rhombohedral Y$_2$ScB$_4$N in R$\bar{3}$m was studied in r2SCAN, where its density equals 4.86 g/cm³, its energy above competing phases equals 54 meV/atom, its cohesive energy equals 6.24 eV/atom and its states at Fermi level equals 0.20 per eV per atom.